When a neutral Al-site vacancy (next to 1 As and 3 P) in In₂Al₃P₂As₃ in #8 (30-atom cell) is calculated with LDA (remark: doubtful), the total magnetic moment per cell is 0.997 Bohr magnetons.